DFT results

Formula, Case, Functional, Remark, Result
Q³ α-cristobalite SiO2(101) surface (4.9 SiOH nm⁻²), "band of the symmetric Hf-C stretch of CH bonded to two C and Hf (mixed with the skeletal bend at Hf bonded to five C and three O; one mode per cell) at the reacting site before the step O-Hf(C5H5)(OH)2* + H2O → O-Hf(OH)3* + CpH (earlier: HfCp(NMe2)3 binds at O-H and loses NMe2 as HNMe2, then H2O replaces the grafted group's NMe2 with OH, releasing HNMe2 (twice)), 1.6 nm² surface cell", PBEsol, -, mean length of the stretching bonds 2.499 Å
a-InGaZnO4 with 6.9 surface OH sites per nm², "band of the O-H stretch of hydrogen-bonded OH bonded to two Zn (one mode per cell) at the reacting site after the step O-H* + O-WF5* → (O)2WF4* + HF (earlier: WF6 binds at O-H and loses F as HF), 1.2 nm² surface cell", r²SCAN+rVV10, "one small patch, and a learned potential made the glass; the product may have lower forms", mean length of the stretching bonds 0.971 Å; Cartesian force constant between the bond's two atoms (along the bond) 45.1 eV/Å²; hydrogen-bond length from H to F 1.76 Å
(10-10) face of beta-Si3N4 carrying 4.5 NH2 sites and 4.5 NH sites per nm², "band of the Si-N stretch of NH2 bonded to Si (3 modes per cell), 1.3 nm² surface cell", HSE06-D3(BJ), -, mean length of the stretching bonds 1.727 Å